Calculated properties

With GGA-PBE, we obtain for hexagonal ordered MnSe0.5Te0.5 in No. 187 a largest spin moment on one atom of 3.888 μB.
Calculations on Fe3TeO6 in R3 (+1.5% uniaxial strain along [0001]) with PBE+U yield a largest spin moment on one atom of 4.109 μB.
With mBJ, we obtain for rhombohedral La2ScFeO6 in No. 148 (at p = 10 GPa) a largest spin moment on one atom of 0.897 μB.
With GGA-PBE, we obtain for orthorhombic LuCr2Fe2Ge2 in No. 58 a largest spin moment on one atom of 0.960 μB.
With LAK, we obtain for cadmium iron oxide spinel ferrite (remark: not the ground state) a largest spin moment on one atom of 4.182 μB.
Calculations on InCr2SbO6 in R3 with PBE+U yield a largest spin moment on one atom of 2.960 μB.
With GGA-PBE, we obtain for orthorhombic CoMnFeSn2 in No. 57 a largest spin moment on one atom of 3.650 μB.
Calculations on orthorhombic CsYCrO4 in No. 57 with r²SCAN yield a largest spin moment on one atom of 2.010 μB.